Simulation summary

Q: What does r2SCAN+rVV10 give for InTe₂Se [P2₁/c, monoclinic]?
A: The ρ is 5.93 g/cm³, the ΔE vs. competing phases is 77 meV atom⁻¹ and the cohesive energy is 2.88 eV/atom.